H impurity at the Σ19 (331)/[1-10] symmetric tilt boundary of fcc Cu, 0.9 at/nm² of solute
functional: RPBE
remark: the same calculation in r2SCAN missed its lab check
segregation energy from its most stable site in bulk Cu (negative if bound) (most stable site): -0.20 eV

amorphous In-Ga-Zn-O (In:Ga:Zn = 2:1:2), Zn atom (neighbours O at 1.92, 1.95 and 2.08 Å; H at 1.62 Å; nearest metal In at 2.83 Å; 1.62 Å from the defect) at an O vacancy holding one H (charge -1; as H on metal; the missing O was bonded to 3 In and 1 Zn; nearest metals In at 1.8 Å, In at 2.2 Å, Zn at 2.2 Å, In at 2.3 Å and Zn at 3.7 Å)
functional: HSE06 ΔSCF on r2SCAN geometries
remark: not checked against measurements; a learned potential made the glass; it may ionize in a larger cell; metals trap two of the electrons, and in HSE06 such forms are almost never as stable as charge +1; without the cell's charged background, about 0.2 eV higher per unit of positive charge
core-level Zn 2p binding-energy shift (relative to its element's mean in the defect-free film): 0.12 eV

α-cristobalite SiO2(101) with 4.9 single silanols per nm², band of the symmetric Mo-Cl stretch of Cl bonded to Mo (one mode per cell) at the reacting site before the step O-MoCl4* + AlEt3 → O-MoEtCl3* + AlEt2Cl (earlier: MoCl5 binds at O-H and loses Cl as HCl), 1.6 nm² cell
functional: rev-vdW-DF2
remark: not checked against measurements
infrared intensity (per cell, field normal to the surface): 18 km/mol

aqueous equilibrium [Ce(H2O)9]⁴⁺ + NO3⁻ ⇌ [Ce(NO3)(H2O)8]³⁺ + H2O, ligand, in any protonation state: nitrate
functional: ωB97M-V/C-PCM//B3LYP-D4 with no outer waters
remark: the same calculation in ωB97M-V/SMD missed its lab check
log10 of the binding constant at 25 °C: 8.7

monoclinic HfO<sub>2</sub> in #14, Al<sub>Hf</sub>–Cu<sub>i</sub> complex, charge +3, spin 1/2, about C1 symmetry, nucleus: Hf with 7 O at 2.01 to 2.31 Å, 2.14 Å from the atom with the most spin
functional: r2SCAN on HSE06 geometries
remark: the isotropic part lacks core polarization
isotropic ¹⁷⁷Hf hyperfine coupling a: -19.2 MHz
axial ¹⁷⁷Hf hyperfine coupling b (A∥ = a + 2b): -0.73 MHz

amorphous GaZnO_x (Ga/Zn = 1/5), Zn atom (bonded to 3 O and 1 H; to 4 O without the defect; 1.70 Å from the defect) at interstitial H (charge -1; as H on metal; nearest metals Zn at 1.6 Å, Zn at 1.7 Å, Zn at 2.4 Å, Zn at 2.4 Å and Zn at 3.0 Å)
functional: LAK on r2SCAN geometries
remark: such values missed their lab check; a learned potential made the glass; usually not the lowest form at this charge
quadrupole coupling C_Q of ⁶⁷Zn: 13.6 MHz

dissociation of adsorbed C<sub>2</sub>H<sub>5</sub> into CH<sub>3</sub>CH* and H* on Al-terminated NiAl(100)
functional: optB88-vdW//rev-vdW-DF2
remark: the same calculation in rev-vdW-DF2 missed its lab check
activation barrier from the adsorbed reactant: 1.32 eV

(CH3)2NNH2(ads) on Ir(111) with an initial acetylacetonate coverage of 3.1 per nm², 1.61 nm² cell, acac: acetylacetonate
functional: RPBE//rev-vdW-DF2
remark: the same calculation in rev-vdW-DF2 missed its lab check on clean surfaces; the layer has a lower arrangement that the search missed; the search may have missed a lower arrangement of the layer
adsorption energy (negative if bound): 0.22 eV

substitutional tantalum on an tungsten site in a-W<sub>39</sub>Si<sub>23</sub>N<sub>38</sub>, unweighted average over sites
functional: r2SCAN meta-GGA
remark: not checked against measurements; a learned potential made the glass; sites were chosen for an easy hop of the host's atom
binding energy to a neighbouring W vacancy (positive if they attract): -0.14 eV
barrier to hop into a neighbouring W vacancy: 1.40 eV
activation energy of the vacancy hop relative to W's own (barrier difference less binding): 0.08 eV

clean Al(100) + 9.4 F/nm², recoil ejection of F from the surface, primary knock-on atom F in the topmost position, 1 F–Al bond to the slab, directed along the normal toward vacuum, 1.27 nm² cell, 0 K
functional: r2SCAN molecular dynamics
remark: this method missed its lab check on differences between elements' cohesive energies; from the kinematics of one elastic head-on hit from behind, so not a sputtering threshold
minimum He ion energy to give the threshold recoil: 14.5 eV
minimum Ne ion energy to give the threshold recoil: 8.34 eV
minimum Ar ion energy to give the threshold recoil: 9.53 eV
minimum Kr ion energy to give the threshold recoil: 13.8 eV
minimum Xe ion energy to give the threshold recoil: 18.9 eV
minimum electron energy to give the threshold recoil: 67.6 keV

gas-phase reaction of PtF<sub>6</sub> with HN(CH<sub>3</sub>)<sub>2</sub> to form Pt(N(CH<sub>3</sub>)<sub>2</sub>)F<sub>5</sub> by proton transfer and HF elimination
functional: PW6B95-D3(BJ)//ωB97X-D3(BJ)
remark: the same calculation in ωB97M-V missed its lab check on activation energies; strong spin-orbit coupling is left out
activation enthalpy at 298 K (from separated reactants, triplet path): -118.8 kJ/mol

the reaction Rh(EtCp)* → Rh* + (EtCp)* on Rh(100)
functional: r2SCAN+rVV10//rev-vdW-DF2
remark: this method puts whole depositions too far uphill
reaction energy (each species adsorbed separately): -0.36 eV

amorphous In-Ga-Zn-O (In:Ga:Zn = 3:2:1), Ga atom (bonded to 5 O; 3.48 Å from the defect) at an O vacancy with one H 2.3 Å away (charge -1; as H on metal; the missing O was bonded to 2 In and 2 Ga; the metals nearest to the vacant site are In at 1.8 Å, Ga at 2.2 Å, In at 2.4 Å, Ga at 2.4 Å and In at 2.8 Å)
functional: LAK on r2SCAN geometries
remark: such values missed their lab check; a learned potential made the glass; metals trap two of the electrons, and in HSE06 such forms are almost never as stable as charge +1; the sign means little, as η is near 1
quadrupole coupling C_Q of ⁷¹Ga: -20.2 MHz

(110)-oriented ZnF<sub>2</sub> surface, ligand transfer F* + AlCl(CH3)2 → Cl* + AlF(CH3)2, which hands Cl to a top Zn atom (originally bonded to 5 F; already with 1 Cl in place of as many F), simulation cell with a 1.65 nm² cross-section parallel to the surface
functional: HSE06-D3(BJ)//r2SCAN+rVV10
remark: r2SCAN+rVV10 missed its lab check on barriers; a higher saddle may lie on the way; a lower path may exist; other bonds change too; the product has a lower form
overall barrier (largest rise from any state to a later one, desorption included): 2.40 eV

gas-phase protolysis TaH2Cp2Cl + HCl → TaHCp2Cl2 + H2
functional: ωB97X-D3(BJ)
reaction entropy at 298 K and 1 bar: -21.9 J/(mol K)
zero-point contribution to the reaction enthalpy: -5.7 kJ/mol

fluorinated bixbyite In2O3(111), with 3.4 bridging F per nm², Cl atom (bonded to 2 In of the surface) of reacted SiMe3Cl (split into C3H9FSi (with F from the slab, with no bond to the surface) and Cl (on In)), coverage 0.56 per nm²
functional: HSE06 ΔSCF on r2SCAN+rVV10 geometries
remark: not checked against measurements; other products may be lower
core-level Cl 2p3/2 binding-energy shift (relative to Cl bonded to Si in gaseous SiMe3Cl): -1.23 eV

zinc-blende GeSi in F-43m, Pd on Si's site
functional: r2SCAN with HSE06 band edges
highest stable charge: 1 e

aqueous cleavage of the Si-O bond of Si(OSiH3)2(O⁻)-OSiH3 (a cluster model of SiO2 in an alkali) by H3PO4, associative pathway, 3 additional explicit waters, etchant concentration 1 mol/L
functional: ωB97M-V/SMD//B3LYP-D4
remark: this method missed its lab check
electronic energy of the reactant complex relative to the separated reactants: -115.5 kJ/mol
electronic energy of the first transition state relative to the separated reactants (Si-O forms): -84.0 kJ/mol
electronic energy of the intermediate relative to the separated reactants (adduct): -104.3 kJ/mol
electronic energy of the second transition state relative to the separated reactants (Si-O breaks and H transfer): -70.1 kJ/mol
electronic energy of the product complex relative to the separated reactants: -114.6 kJ/mol

reaction 2 MoOCl4(g) + 9/4 (CH3)3CNH2(g) → Mo2N(s) + CH3C(CH2)CH3(g) + 5/4 CH3C(CH2)NH2(g) + 3/4 CO2(g) + 1/2 CO(g) + 8 HCl(g)
functional: rev-vdW-DF2
remark: this method missed its lab check, putting depositions too far uphill
electronic reaction energy: 5.66 eV
reaction free energy with each gas at 1 bar (200 °C): -0.18 eV
reaction free energy with each gas at 1 bar (300 °C): -1.20 eV
reaction free energy with each gas at 1 bar (400 °C): -2.22 eV

Sr/Sn co-substituted wurtzite GaN with cation-site fractions of 8.33% Sr and 8.33% Sn, fully relaxed, single Ga<sub>40</sub>Sr<sub>4</sub>Sn<sub>4</sub>N<sub>48</sub> SQS
functional: r2SCAN+rVV10
remark: not checked against measurements
static permittivity perpendicular to c (at fixed strain): 10.68
static permittivity along c (at fixed strain): 11.94

dissociation of SiF<sub>3</sub>CH<sub>3</sub>* into SiF<sub>2</sub>CH<sub>3</sub>* and F* on the Si-terminated HfSi(210) surface (lattice parameters b < c < a)
functional: RPBE//rev-vdW-DF2
remark: not checked against measurements
reaction energy (each species adsorbed separately): -0.33 eV

Al-doped Zn<sub>2</sub>SnO<sub>4</sub> (P<sub>4122</sub>), 12.5% Al_Zn, 3.1×10²¹ cm⁻³, neutral impurity under periodic boundary conditions, site surrounded by 6 O, cell held at the undoped r2SCAN lattice, without spin-orbit coupling
functional: r2SCAN meta-GGA
remark: the same calculation in HSE06 missed its lab check
rise of the absorption edge (undoped host with as many electrons in rigid bands): 1.912 eV
optical effective mass (undoped host with as many electrons in rigid bands): 0.591 m_e
unscreened plasma energy (undoped host with as many electrons in rigid bands): 2.68 eV

amorphous GaZnO_x (Ga/Zn = 5/1), O atom (bonded to 3 Ga; 2.95 Å from the defect) at an O vacancy (charge 0; the missing O was bonded to 2 Ga and 1 Zn; nearest metals Ga at 1.2 Å, Ga at 1.6 Å, Zn at 2.5 Å, Ga at 3.1 Å and Ga at 3.3 Å)
functional: LAK on r2SCAN geometries
remark: such values missed their lab check; a learned potential made the glass
quadrupole coupling C_Q of ¹⁷O: 4.94 MHz

β-Si3N4(10-10) with 4.5 NH2 and 4.5 NH per nm², etch step (*N)2Si(OH)2 + H2O(g) + H2O(g) → (*N)Si(OH)3 + *NH + H2O(g) (H2O breaking the Si-N back bond, with a second H2O as the proton's relay; once the site has reacted with 1 H2O), 1.32 nm² cell
functional: r2SCAN+rVV10
remark: not checked against measurements
co-adsorption energy of both molecules before reaction (negative if bound): -1.44 eV
reaction energy (from the separated reactants to the separated products): -0.33 eV
reaction energy (from the separated reactants to the separated products, at the best site found): -0.57 eV
reaction energy (from the separated reactants to the adsorbed products, before desorption): -0.83 eV

amorphous InZnO_x (In/Zn = 1/2), In atom (with a share of the trapped electrons; neighbours O at 2.06, 2.07, 2.23 and 2.27 Å; nearest metal In at 2.66 Å; 2.91 Å from the defect) at interstitial H (charge -1; as a hydroxyl; nearest metals Zn at 2.4 Å, Zn at 2.5 Å, In at 2.9 Å, Zn at 3.0 Å and In at 3.1 Å)
functional: r2SCAN meta-GGA
remark: a learned potential made the glass; it may ionize in a larger cell; metals trap two of the electrons, and in HSE06 such forms are almost never as stable as charge +1; includes a lasting rearrangement of the glass
gain of s electrons in the atom's sphere (relative to the same atom without the defect): 0.10

AlN(10-10) surface with each top-layer Al capped by one NH<sub>2</sub> and each top-layer N by one H, band of the Al-N stretch of NH2 bonded to Al (mixed with the motion of the slab's own bonds; rock of NH2 bonded to Al; 5 modes per cell) at the reacting site after the step N-H* + HfCl4 → N-HfCl3* + HCl, cell covering 0.9 square nanometres
functional: HSE06-D3(BJ)
remark: the product may have lower forms
harmonic wavenumber (intensity-weighted mean): 754 cm-1

V2AlC in P63/mmc, MAX-phase structure, in tension along [2-1-10], other stresses relaxed
functional: DFT (PBEsol)
true tensile stress (at 15% tensile strain): 29.5 GPa
true tensile stress (at 17.5% tensile strain): 31.5 GPa

amorphous InZnO_x (In/Zn = 1/5), Zn atom (bonded to 4 O; 2.89 Å from the defect) at interstitial H (charge +1; as a hydroxyl; nearest metals In at 2.5 Å, Zn at 2.5 Å, Zn at 2.6 Å, Zn at 2.8 Å and Zn at 2.8 Å)
functional: r2SCAN meta-GGA
remark: such values missed their lab check; a learned potential made the glass; includes a lasting rearrangement of the glass
quadrupole coupling C_Q of ⁶⁷Zn: 11.9 MHz
field-gradient asymmetry η: 0.41

solid C16H41N3Si3 (SMILES CC(C)N=C(N(C(C)C)[Si](C)(C)C)N([Si](C)(C)C)[Si](C)(C)C), molecular solid crystallizing in P-1, primitive cell containing 2 formula units
functional: PBE0-D4//rev-vdW-DF2
remark: the same calculation in rev-vdW-DF2 missed its lab check on differences between like compounds; melting and decomposition are ignored
log10 of the vapor pressure in Pa (25 °C): 0.1
log10 of the vapor pressure in Pa (100 °C): 3.4
log10 of the vapor pressure in Pa (150 °C): 4.9
log10 of the vapor pressure in Pa (200 °C): 6.1
sublimation temperature at a vapor pressure of 1 Torr: 340 K

gas-phase dissociation TeCl(OtBu) → TeCl + OtBu
functional: r2SCAN-D4//ωB97X-D3(BJ)
remark: not checked against measurements
bond dissociation energy at 0 K: 2.18 eV

interstitial H near the interface of HfO2 on GaAs(110), 0.0 Å into the GaAs from interface 2, the lower (110) face of GaAs against HfO2, bonded to 1 H at charge +1, bonded to 1 Hf at charge -1
functional: r2SCAN meta-GGA
remark: one site in one model; the defect moves or rebonds away from this site; the same calculation in HSE06 missed its lab check
effective correlation energy U (charge 0): -0.65 eV

theta-Al<sub>2</sub>O<sub>3</sub>, Mg<sub>Al</sub>–N<sub>O</sub> complex, charge +1, spin 1/2, on the O site with 3 Al at a mean 1.83 Å and the Al site with 6 O at a mean 1.93 Å, about C1 symmetry, nucleus: Mg with 5 O at 1.94 to 2.08 Å, part of the defect, 2.75 Å from the atom with the most spin
functional: HSE06 hybrid DFT
quadrupole coupling eQVzz/h of ²⁵Mg: 15.4 MHz
field-gradient asymmetry η: 0.36
net spin on the atom (in its Voronoi cell): 0.009 electrons
net p spin on the atom (in its PAW sphere): 0.001 electrons
net d spin on the atom (in its PAW sphere): 0.001 electrons